Computed values

Task: estimate the r2SCAN+rVV10 with HSE06 band edges result for a substitutional O impurity at the F site in RhSF (P3m1) (optimal growth conditions for forming the defect).
Answer: formation energy with Fermi level at valence band top (charge +1) 2.34 eV